First-principles data

formula	system	functional	result
initially bare Cu(110), then modified (added N: 1.4 per nm²)	recoil ejection of N from the surface, kick along the outward normal to the N atom, which has 5 N-Cu bonds to the surface and is outermost, 0.72 nm² cell at 0 K, one trajectory after a recoil of 4.789 eV	r²SCAN molecular dynamics	spin moment inside the atomic spheres of the nitrogen at 6.83 fs 0.00 μB; spin moment inside the atomic spheres of the nitrogen at 14.98 fs 0.83 μB; spin moment inside the atomic spheres of the nitrogen at 26.64 fs 1.48 μB; spin moment inside the atomic spheres of the nitrogen at 40.11 fs 1.72 μB; spin moment inside the atomic spheres of the nitrogen at 62.56 fs 1.84 μB
bare cubic TaN(100)	recoil ejection of N from the surface, kick 50° from the outward normal at a random open azimuth to the outermost N, which has 5 N-Ta bonds to the surface, 0.77 nm² cell at 0 K, single trajectory after a 11.22 eV recoil	r²SCAN molecular dynamics	spin moment inside the atomic spheres of the nitrogen at 74.46 fs 1.81 μB